Calculated properties

Crystal  Space group  System  Method  Remark  Substitution energy [eV]
hexagonal gallium monotelluride  P63/mmc  Sc-for-Te substitution, 1 out of 16  DFT-LDA  doubtful: it includes the strain energy of another functional's geometry  1.40
manganese iron silicide (MnFe2Si)  Fm-3m  Pt-for-Fe substitution, 1 out of 16  GGA-PBEsol  -  0.42